Calculated properties

| compound | space group | theory | total spin moment including spin-orbit coupling, without the Er 4f contribution [μB per formula unit] |
|---|---|---|---|
| orthorhombic Er2YbS4 | No. 62 | r2SCAN | 0.07 |